Calculated properties

CoNi$_3$Si$_8$ (cobalt nickel silicide) in No. 65, neutral Si self-interstitial, 24 atoms per supercell, pure elements as reference by WC (remark: doubtful: it includes the strain energy of another functional's geometry) => formation energy 4.5 eV
Ge$_5$Si$_7$ in No. 156, neutral Ge on the Si site (site 1 of 7), 36-site supercell, μ_Ge at the Ge-rich limit by DFT (PBEsol) => formation energy 0.1 eV
BaPtP in P213, neutral Pt-on-P antisite, 24-atom cell, from the pure elements by DFT (PBE) => formation energy 1.3 eV
MgZnO2 in P4/mmm, neutral Mg-on-Zn antisite, under -0.75% of biaxial strain in the (001) plane, 32-atom cell, from the pure elements by PET-MAD-S 1.6 (machine-learned potential) => formation energy -2.8 eV
Cs$_2$ClBr in No. 123, neutral missing Br atom, 32 atoms per supercell, pure elements as reference by DFT (PBEsol) => formation energy 4.2 eV
Sn$_5$SiGe$_6$ in No. 157, neutral missing Sn atom (site 1 of 2), 36 atoms per supercell, pure elements as reference by DFT (PBEsol) (remark: doubtful) => formation energy 2.2 eV
NbWS3Se in P1, neutral S vacancy (site 6 of 6), 24-atom cell, from the pure elements by PET-OMat-S (machine-learned potential) (remark: doubtful: it includes the strain energy of another functional's geometry) => formation energy 3.3 eV
Au2InGa2 in P63/mmc, neutral Au vacancy, 30-atom cell, from the pure elements by DFT (PBE) => formation energy 1.3 eV
Ga2NAs in P-4m2, neutral Ga vacancy, 32-atom cell, from the pure elements by PET-MAD-S 1.6 (machine-learned potential) => formation energy 1.6 eV
GaB$_2$AsSb$_2$ in No. 8, neutral Ga on the B site, 30 atoms per supercell, pure elements as reference by DFT (PBE) (remark: doubtful: it includes the strain energy of another functional's geometry) => formation energy 0.0 eV
ScInN$_2$ (scandium indium nitride) in No. 166, neutral missing N atom, +1.6% equibiaxial strain in (0001) ∥ cubic {111}, supercell size: 28 atoms, pure elemental reservoirs by DFT (PBEsol) => formation energy 2.8 eV
In$_3$Ga$_2$Al$_3$N$_8$ (indium gallium aluminum nitride) in No. 156, neutral missing N atom (next to 1 Ga and 3 In), 48 atoms per supercell, pure elements as reference by DFT (PBE) => formation energy 1.2 eV